Computed values

* V3W3Mo2 (Immm), (100)-oriented surface, 4.6-Å-thick slab: r2SCAN meta-GGA mean nearest-neighbor separation 2.453 Å, height difference between the highest and lowest nuclei in the film 3.316 Å, shortest nearest-neighbor distance 2.310 Å